the reaction CH3CHCHC* → CH2CHCHC* + H* on Si-terminated hexagonal MoSi2(10-11) / harmonic transition-state theory on optB88-vdW//rev-vdW-DF2 (remark: the same calculation in rev-vdW-DF2 missed its lab check on barriers) / log10 of the forward rate constant in s⁻¹ (200 °C): 0.8 / log10 of the forward rate constant in s⁻¹ (300 °C): 2.9 / log10 of the forward rate constant in s⁻¹ (400 °C): 4.4 / log10 of the backward rate constant in s⁻¹ (300 °C, per site at unit coverages): 2.3
Al2O3-covered, cation-terminated In0.5Ga0.5As(001), O atom (bonded to 3 Al at 1.72 to 1.88 Å; 3.5 Å from the defect's centre; 2.8 Å into the amorphous Al2O3 from the interface) at a Ga dangling bond (backed by two As and one O) with added F (charge 0; at the interface) in a stack / HSE06 ΔSCF (remark: atoms' shifts narrowly missed their lab check; one small model of the interface; the alloy is an ordered stand-in) / core-level O 1s binding-energy shift (relative to the mean line inside the amorphous Al2O3 without the defect): -1.15 eV
cubic boron nitride, Be_B–H_i, charge 0, atom: N with 3 B at 1.53 to 1.54 Å and 1 Be at 1.56 Å, 1.6 Å from the defect / PBEsol ΔSCF on r2SCAN geometries (remark: such values missed their lab check) / core-level N 1s binding-energy shift (relative to the perfect crystal): -0.70 eV
gaseous SbMe2(NHtBu), name: (tert-butylamido)dimethylantimony / ωB97M-V without VV10//ωB97X-D3(BJ) / dipole moment: 0.86 D
surface reaction SiH3Cl* → SiH3* + Cl* on CsCl-type RuSi (110), Ru/Si-terminated, carrying 13.4 O per nm² beforehand, periodic surface cell of 0.97 square nanometres / harmonic transition-state theory on optB88-vdW//rev-vdW-DF2 (remark: the same calculation in rev-vdW-DF2 missed its lab check on clean surfaces' barriers; the surface itself rearranges; the layer rearranges into a lower form than its reference; it may split as it lands; the layer has a lower arrangement that the search missed; the barrier may be too high, as the path starts above the reactants' lowest state; counts from the reactant's rearranged layer; the top may be too high, as its layer is in a higher form than the reactant's; may include a further rebuilding of the surface) / log10 of the forward rate constant in s⁻¹ (200 °C): -18.4 / log10 of the forward rate constant in s⁻¹ (300 °C): -13.2 / log10 of the forward rate constant in s⁻¹ (400 °C): -9.5
4H-SiC [P63mc], B on C's site next to a vacancy of C, on the quasi-cubic site of C and the quasi-cubic site of C, net spin 0 μB at charge +1 and 1 μB at charge 0 / DD-r2SCAN (remark: such values missed their lab check) / relaxation energy (charge +1, from the geometry of charge 0): 0.65 eV / Huang Rhys factor (charge +1, from the geometry of charge 0): 15 / effective phonon energy (charge +1, along the +1/0 configuration coordinate): 40 meV / relaxation energy (charge 0, from the geometry of charge +1): 0.59 eV / Huang Rhys factor (charge 0, from the geometry of charge +1): 14 / effective phonon energy (charge 0, along the +1/0 configuration coordinate): 38 meV
alpha-alumina [R-3c], C_Al–La_Al, charge +2, spin 1/2, about C1 symmetry, nucleus: La with 11 O at 2.14 to 3.05 Å, part of the defect, 2.14 Å from the atom with the most spin / PBEsol on HSE06 geometries / net spin on the atom (in its Voronoi cell): 0.053 electrons
amorphous indium gallium zinc oxide with an atomic ratio of In:Ga:Zn = 2:3:1, O atom (bonded to 2 In and 2 Ga at 1.88 to 2.39 Å), sample 8, generated by quenching, no defect introduced / LAK on r2SCAN geometries (remark: such values missed their lab check; a learned potential made the glass) / quadrupole coupling C_Q of ¹⁷O: 2.80 MHz